Calculated properties

[r2SCAN+rVV10] monoclinic PdBa3As (P21/c, no. 14): Ba 5d projected DOS at the Fermi level (states/eV per Ba atom) = 0.41, Pd 4d projected DOS at the Fermi level (states/eV per Pd atom) = 0.049, As 4s projected DOS at the Fermi level (states/eV per As atom) = 0.013, As 4p projected DOS at the Fermi level (states/eV per As atom) = 0.19
[r²SCAN] tetragonal SnZrSc2B (P4/mmm, no. 123): Sc 3d projected DOS at the Fermi level (states/eV per Sc atom) = 0.50, Zr 4d projected DOS at the Fermi level (states/eV per Zr atom) = 0.83, Sn 5s projected DOS at the Fermi level (states/eV per Sn atom) = 0.002, Sn 5p projected DOS at the Fermi level (states/eV per Sn atom) = 0.022, B 2p projected DOS at the Fermi level (states/eV per B atom) = 0.11
[r²SCAN] triclinic Ru2Y13 (P-1, no. 2): Y 4d projected DOS at the Fermi level (states/eV per Y atom) = 0.86, Ru 4d projected DOS at the Fermi level (states/eV per Ru atom) = 0.20
[r²SCAN] hexagonal ZnAuNb4C2 (P-6m2, no. 187): Nb 4d projected DOS at the Fermi level (states/eV per Nb atom) = 0.79, Au 5d projected DOS at the Fermi level (states/eV per Au atom) = 0.20, Zn 3d projected DOS at the Fermi level (states/eV per Zn atom) = 0.021, C 2p projected DOS at the Fermi level (states/eV per C atom) = 0.094
[r²SCAN] Sc2ZrNiAu2Al3 (Amm2): Sc 3d projected DOS at the Fermi level (states/eV per Sc atom) = 0.85, Zr 4d projected DOS at the Fermi level (states/eV per Zr atom) = 1.06, Ni 3d projected DOS at the Fermi level (states/eV per Ni atom) = 0.28, Au 5d projected DOS at the Fermi level (states/eV per Au atom) = 0.099, Al 3p projected DOS at the Fermi level (states/eV per Al atom) = 0.39
[r²SCAN] cubic Cd16Au7Na6 (Fm-3m, no. 225): Au 5d projected DOS at the Fermi level (states/eV per Au atom) = 0.053, Cd 4d projected DOS at the Fermi level (states/eV per Cd atom) = 0.005
[r²SCAN] tetragonal HgYbF4 (P4/mmm, no. 123): Yb 5d projected DOS at the Fermi level (states/eV per Yb atom) = 0.065, Yb 4f projected DOS at the Fermi level (states/eV per Yb atom) = 4.51, Hg 5d projected DOS at the Fermi level (states/eV per Hg atom) = 0.004, F 2p projected DOS at the Fermi level (states/eV per F atom) = 0.097
[r²SCAN] cubic PdRhCo4 (F-43m, no. 216): Co 3d projected DOS at the Fermi level (states/eV per Co atom) = 0.90, Rh 4d projected DOS at the Fermi level (states/eV per Rh atom) = 0.76, Pd 4d projected DOS at the Fermi level (states/eV per Pd atom) = 0.48
[r2SCAN+rVV10] orthorhombic InBa2GeTe5 (Cmc21, no. 36): Te 5p projected DOS at the Fermi level (states/eV per Te atom) = 0.48
[r²SCAN] monoclinic Pd6Ni2Mn (C2/m, no. 12): Mn 3d projected DOS at the Fermi level (states/eV per Mn atom) = 0.13, Ni 3d projected DOS at the Fermi level (states/eV per Ni atom) = 0.80, Pd 4d projected DOS at the Fermi level (states/eV per Pd atom) = 0.39
[r²SCAN] orthorhombic Au5La6Ge (Immm, no. 71): La 5d projected DOS at the Fermi level (states/eV per La atom) = 1.01, La 4f projected DOS at the Fermi level (states/eV per La atom) = 0.11, Au 5d projected DOS at the Fermi level (states/eV per Au atom) = 0.080, Ge 4s projected DOS at the Fermi level (states/eV per Ge atom) = 0.025, Ge 4p projected DOS at the Fermi level (states/eV per Ge atom) = 0.30
[r²SCAN] cubic CdHg2Am (Fm-3m, no. 225): Am 6d projected DOS at the Fermi level (states/eV per Am atom) = 0.84, Am 5f projected DOS at the Fermi level (states/eV per Am atom) = 0.44, Hg 5d projected DOS at the Fermi level (states/eV per Hg atom) = 0.015, Cd 4d projected DOS at the Fermi level (states/eV per Cd atom) = 0.006
[r²SCAN] hexagonal Ni8LaCaC2 (P6/mmm, no. 191): Ca 3d projected DOS at the Fermi level (states/eV per Ca atom) = 0.12, La 5d projected DOS at the Fermi level (states/eV per La atom) = 0.22, La 4f projected DOS at the Fermi level (states/eV per La atom) = 0.041, Ni 3d projected DOS at the Fermi level (states/eV per Ni atom) = 0.72, C 2p projected DOS at the Fermi level (states/eV per C atom) = 0.46
[r²SCAN] orthorhombic PtRhNiGe (Fmmm, no. 69): Ni 3d projected DOS at the Fermi level (states/eV per Ni atom) = 0.75, Rh 4d projected DOS at the Fermi level (states/eV per Rh atom) = 0.64, Pt 5d projected DOS at the Fermi level (states/eV per Pt atom) = 0.29, Ge 4s projected DOS at the Fermi level (states/eV per Ge atom) = 0.048, Ge 4p projected DOS at the Fermi level (states/eV per Ge atom) = 0.072
[r2SCAN+rVV10] Ba2Pt4AgBi3 (P-4m2): Ba 5d projected DOS at the Fermi level (states/eV per Ba atom) = 0.43, Pt 5d projected DOS at the Fermi level (states/eV per Pt atom) = 0.34, Ag 4d projected DOS at the Fermi level (states/eV per Ag atom) = 0.053, Bi 6s projected DOS at the Fermi level (states/eV per Bi atom) = 0.045, Bi 6p projected DOS at the Fermi level (states/eV per Bi atom) = 0.48
[r²SCAN] orthorhombic Ga8Ni3Ca3 (Immm, no. 71): Ca 3d projected DOS at the Fermi level (states/eV per Ca atom) = 0.25, Ni 3d projected DOS at the Fermi level (states/eV per Ni atom) = 0.49, Ga 4s projected DOS at the Fermi level (states/eV per Ga atom) = 0.030, Ga 4p projected DOS at the Fermi level (states/eV per Ga atom) = 0.28
[r²SCAN] Sc12CuIn3 (P4/mmm): Sc 3d projected DOS at the Fermi level (states/eV per Sc atom) = 0.83, Cu 3d projected DOS at the Fermi level (states/eV per Cu atom) = 0.13, In 5s projected DOS at the Fermi level (states/eV per In atom) = 0.005, In 5p projected DOS at the Fermi level (states/eV per In atom) = 0.18
[r²SCAN] RhPt6Cu (C2/m): Rh 4d projected DOS at the Fermi level (states/eV per Rh atom) = 1.66, Pt 5d projected DOS at the Fermi level (states/eV per Pt atom) = 1.32, Cu 3d projected DOS at the Fermi level (states/eV per Cu atom) = 0.33
[r²SCAN] monoclinic NbHf2Sc3N6 (C2/m, no. 12): Sc 3d projected DOS at the Fermi level (states/eV per Sc atom) = 0.25, Hf 5d projected DOS at the Fermi level (states/eV per Hf atom) = 0.29, Nb 4d projected DOS at the Fermi level (states/eV per Nb atom) = 1.65, N 2p projected DOS at the Fermi level (states/eV per N atom) = 0.12
[r²SCAN] tetragonal Pt4Ni3W (I4/mmm, no. 139): W 5d projected DOS at the Fermi level (states/eV per W atom) = 0.79, Ni 3d projected DOS at the Fermi level (states/eV per Ni atom) = 1.42, Pt 5d projected DOS at the Fermi level (states/eV per Pt atom) = 0.55
[r2SCAN+rVV10] tetragonal La2NTe (P4/nmm, no. 129): La 5d projected DOS at the Fermi level (states/eV per La atom) = 0.70, La 4f projected DOS at the Fermi level (states/eV per La atom) = 0.092, N 2p projected DOS at the Fermi level (states/eV per N atom) = 0.054, Te 5s projected DOS at the Fermi level (states/eV per Te atom) = 0.004, Te 5p projected DOS at the Fermi level (states/eV per Te atom) = 0.046
[r²SCAN] orthorhombic Pd5IrTi2 (Pbam, no. 55): Ti 3d projected DOS at the Fermi level (states/eV per Ti atom) = 0.27, Ir 5d projected DOS at the Fermi level (states/eV per Ir atom) = 0.76, Pd 4d projected DOS at the Fermi level (states/eV per Pd atom) = 0.35
[r²SCAN] tetragonal Ga2CuPdLa (P4/nmm, no. 129): La 5d projected DOS at the Fermi level (states/eV per La atom) = 1.06, La 4f projected DOS at the Fermi level (states/eV per La atom) = 0.099, Pd 4d projected DOS at the Fermi level (states/eV per Pd atom) = 0.24, Cu 3d projected DOS at the Fermi level (states/eV per Cu atom) = 0.16, Ga 4s projected DOS at the Fermi level (states/eV per Ga atom) = 0.049, Ga 4p projected DOS at the Fermi level (states/eV per Ga atom) = 0.71
[r²SCAN] hexagonal Ru3TbB2 (P6/mmm, no. 191): Tb 5d projected DOS at the Fermi level (states/eV per Tb atom) = 0.15, Ru 4d projected DOS at the Fermi level (states/eV per Ru atom) = 1.01, B 2p projected DOS at the Fermi level (states/eV per B atom) = 0.13